Q: What does GGA-PBEsol give for InGa₂Ge [Pmmm]?
A: The lowest optical phonon frequency at Γ (imaginary shown as negative) is 14.33 cm^-1.

Task: estimate the GGA-PBEsol result for IrPtSi2 [Pmc21].
Answer: elastic Debye temperature θ_D 386.9 K

Task: estimate the Stillinger-Weber (force field) result for Hg₄CdSeTe₄ [R3m].
Answer: lowest optical phonon frequency at Γ (imaginary shown as negative) 23.49 cm^-1

Task: estimate the WC result for WFe₂Ni [P4/mmm] (at 7.5 GPa).
Answer: net spin moment 0.4 μB per atom

Task: estimate the HSE result for MgIn₂GeN₄ [I-42m].
Answer: electron band mass 0.17 m₀

Task: estimate the GGA-PBEsol result for Na₃In₃SeS₅ [P31m].
Answer: lowest optical phonon frequency at Γ (imaginary shown as negative) 80.04 cm^-1

Q: What does GGA-PBEsol give for BiAlF₆ [R-3]?
A: The total (electronic + ionic) dielectric constant is 8.

Q: What does AFQMC give for NaCdAsO₄ [I-4]?
A: The energy of cohesion is 3.901 eV/atom.

Task: estimate the GGA-PBEsol result for PdNiAgIn₂ [P3m1] (at 8 GPa).
Answer: density of states within about 0.2 eV of the Fermi energy 0.507 states/eV per atom, directionally averaged bare plasma frequency 6.428 eV, ab-plane unscreened plasma frequency 6.837 eV, intraband plasma frequency ω_p (E ∥ c) 5.519 eV, ρ × λ (directional average) 9.146 10⁻¹⁶ Ω m² and ρ_0λ within the basal plane 8.471 10⁻¹⁶ Ω m²

Task: estimate the HSE result for In₃S₂ [C2/m].
Answer: density of states within about 0.4 eV of the Fermi energy 0.136 states/eV per atom

Task: estimate the HSE result for Sn5S2Se2Te [R3m].
Answer: electron band mass 0.17 m₀

Task: estimate the r²SCAN+rVV10 result for SrGeBr [R-3m].
Answer: volume 30 Å3/atom

Task: estimate the GGA-PBEsol result for BaRuP [P4/nmm] (remark: without LO-TO splitting).
Answer: highest phonon wavenumber at q = 0 (without LO–TO splitting) 370 cm^-1

Task: estimate the LDA result for GaAl₃AsSb₃ [R3m] (-3% uniaxial strain along [1-100]) (remark: doubtful: the gap is so narrow that the bands may be crossed or inverted).
Answer: calculated band-gap energy 0.1 eV

Task: estimate the r²SCAN result for BaCu₂O₂ [I4₁/amd].
Answer: total (electronic + ionic) dielectric constant 15

Task: estimate the PET-OMat-S (machine-learned potential) result for Mg3Y6AlIn2 [Immm].
Answer: volume 26 Å3/atom

Task: estimate the r²SCAN+D3(BJ) result for Ca3Ag [P-6m2].
Answer: density of states within about 0.2 eV of the Fermi energy 0.836 states/eV per atom

Q: What does GGA-PBEsol give for BaLaNi2As2 [P-3m1]?
A: The electron-phonon resistivity at 300 K is 24 μΩ·cm.

Q: What does HSE12s give for LiScCuAl [F-43m]?
A: The volume is 15 Å3/atom.

Task: estimate the GGA-PBEsol result for Pb₂Zn₅S₅Te₂ [R3m].
Answer: volume 25 Å3/atom

Q: What does r²SCAN give for Ti₄Te₃Se [C2]?
A: The lowest optical phonon frequency at Γ (imaginary shown as negative) is 101.7 cm^-1.

Q: What does GGA-PBEsol give for LiZnSeCl [R3m] (remark: doubtful)?
A: The hole effective mass (harmonic mean over directions) is 0.325 m₀.

Task: estimate the LDA result for Cu₂CdSnSeSTe₂ [Cm].
Answer: volume 25 Å3/atom

Task: estimate the r²SCAN result for BaCuZnAs2 [I-4m2].
Answer: ρ × λ parallel to the c axis 26.85 10⁻¹⁶ Ω m²